Calculated properties

| Crystal | Symmetry | Method | Remark | Heat of formation [eV/atom] |
|---|---|---|---|---|
| ordered CsSnCl1.5Br1.5 | P-4m2 | r2SCAN | doubtful: it includes the strain energy of another functional's geometry | -1.54 |